Calculated properties

Cd2Mg2STe3 (C2), substitutional As on the Te site (As_Te) (site 2 of 2), 1-in-12 replacement | HSE06 | calculated widest gap near the Fermi level: 1.123 eV | calculated gap between filled and empty levels: 0.804 eV | net spin moment of the cell: 1 μB | largest spin moment on one atom: 0.453 μB
ZnCu2SiS3Se (Cm) | M06-SX | calculated widest gap near the Fermi level: 2.540 eV | calculated gap between filled and empty levels: 2.540 eV
RbSb2Se4 (P-1) | HSE06 | calculated widest gap near the Fermi level: 1.737 eV | calculated gap between filled and empty levels: 1.737 eV
beta-Ga2Se3 (Cc), Bi substituting for Se (site 2 of 3), 1 in 30 | PBEsol | calculated widest gap near the Fermi level: 0.694 eV | calculated gap between filled and empty levels: 0.000 eV [experiment: undoped Ga2Se3 (β, Cc): band gap = 2.04 eV (77 K, indirect, electroabsorption)]
MnY2S4 (I4_1/amd), substitutional La on the Y site (La_Y), 1-in-8 replacement | DD-r²SCANH | calculated widest gap near the Fermi level: 2.438 eV | calculated gap between filled and empty levels: 2.438 eV | net spin moment of the cell: 20 μB | largest spin moment on one atom: 4.530 μB
CdAuKS2 (P2/c), substitutional As on the S site (As_S), 1-in-12 replacement | HISS | calculated widest gap near the Fermi level: 1.524 eV | calculated gap between filled and empty levels: 1.509 eV | net spin moment of the cell: 1 μB | largest spin moment on one atom: 0.339 μB
Al4Ga2AsSb5 (P3m1), neutral Ga on the Al site (Ga_Al) (site 3 of 4), 36-atom supercell | r²SCANh | calculated widest gap near the Fermi level: 0.838 eV | calculated gap between filled and empty levels: 0.838 eV
FeIn7P8 (Fmm2), two solute atoms near each other | HSE06 | calculated widest gap near the Fermi level: 0.827 eV | calculated gap between filled and empty levels: 0.827 eV
rhombohedral potassium niobium oxide, substitutional As on the O site (As_O), 1-in-21 replacement | ωB97X | calculated widest gap near the Fermi level: 6.058 eV | calculated gap between filled and empty levels: 6.058 eV | net spin moment of the cell: 1 μB | largest spin moment on one atom: 0.422 μB
Mo3Te4 (R-3), Br substituting for Te (3-fold site), 1 in 16 | HSE06 | calculated widest gap near the Fermi level: 1.111 eV | calculated gap between filled and empty levels: 0.000 eV [experiment: undoped Mo3Te4 (hR15, R-3): band gap = 0 eV (a metal, no gap)]
potassium orthostannate (K4SnO4) (P-1), substitutional Sr on the K site (Sr_K) (site 4 of 4), 1-in-16 replacement | HSE06 | calculated widest gap near the Fermi level: 3.656 eV | calculated gap between filled and empty levels: 0.000 eV
SnMnF6 (P-1), substitutional Cu on the Mn site (Cu_Mn), 1-in-4 replacement | PBEsol (remark: doubtful: the moment doesn't fit the electron count, so bands are partly filled on this k-mesh) | calculated widest gap near the Fermi level: 1.107 eV | calculated gap between filled and empty levels: 0.000 eV
CrRbCl3 (C2/c) | RS-DDH (remark: not the ground state) | calculated widest gap near the Fermi level: 4.199 eV | calculated gap between filled and empty levels: 4.199 eV | largest spin moment on one atom: 3.598 μB
K3BP2 (C2/c), neutral P vacancy, 24-atom cell | HISS | calculated widest gap near the Fermi level: 2.013 eV | calculated gap between filled and empty levels: 0.546 eV | net spin moment of the cell: 1 μB | largest spin moment on one atom: 0.158 μB
Sb4Se3Te3, freestanding sheet | HSE06 | calculated widest gap near the Fermi level: 0.955 eV | calculated gap between filled and empty levels: 0.955 eV
LiNbO3-type zinc metastannate (R3c), substitutional Si on the O site (Si_O), 1-in-24 replacement | DD-RSH-CAM | calculated widest gap near the Fermi level: 2.024 eV | calculated gap between filled and empty levels: 1.866 eV [experiment: undoped ZnSnO3 (R3c): band gap = 3.4 eV]